DFT results

DFT-HSE06 run on tetragonal B1 Be1 Ga1 O4 in I4̄ finished: heat of formation = -2.41 eV atom⁻¹
DFT-r2SCAN run on tetragonal Ba1 F6 Mg2 in P4/mmm finished: heat of formation = -3.92 eV atom⁻¹